With HISS+SOC, we obtain for the (100) surface of ScTaCo2Bi2 (Pmn21) (8.6 Å film) a theoretical smallest direct gap of 0.742 eV.
When GaP0.6As0.4 (alloy, F-43m) is measured, the smallest direct gap is 2.16 eV (polycrystal, 1e+17 carriers per cm³, 300 K, electroreflectance). With HISS, we obtain for orthorhombic Ga5P3As2 (100) (#44) (3.9 Å slab) a theoretical smallest direct gap of 2.711 eV.
Calculations on hexagonal KBaSb (11-20) (#194) (11.9 Å slab) with r2SCAN yield a theoretical smallest direct gap of 0.531 eV.
With HSE06, we obtain for tetragonal Al2CS (110) (#122) (7.1 Å slab) a theoretical smallest direct gap of 2.401 eV.
With TASK, we obtain for the (100) surface of AlB2As3 (I-4m2) (3.5 Å film) a theoretical smallest direct gap of 1.833 eV.
With HSE06, we obtain for scheelite-type CsTcO4 (001) (#88) (10.4 Å slab) a theoretical smallest direct gap of 5.318 eV.
Calculations on a (010) film of BaZnP (about 12 Å thick (on the ordered crystal's own axes), with Cd for the outermost Zn) with HSEsol yield a theoretical smallest direct gap of 0.730 eV.
With HSE06, we obtain for CrP4 (C2/c) (remark: doubtful) a theoretical smallest direct gap of 0.585 eV.
With HISS, we obtain for trigonal CaSn2Te3 (11-20) (#164) (4.5 Å slab) a theoretical smallest direct gap of 2.554 eV.
With HISS, we obtain for rhombohedral KIBr2 (#166) a theoretical smallest direct gap of 3.614 eV.
With r2SCAN, we obtain for tetragonal B3N2P (100) (#119) (8.3 Å slab) a theoretical smallest direct gap of 1.699 eV.
Calculations on monoclinic MgZn3SSe3 (010) (#8) (6.0 Å slab) with LDA yield a theoretical smallest direct gap of 2.301 eV.